HSE gives As3 Ga6 P2 Sb1 in P-4m2 an average volume per atom of 23.0 Å³ per atom.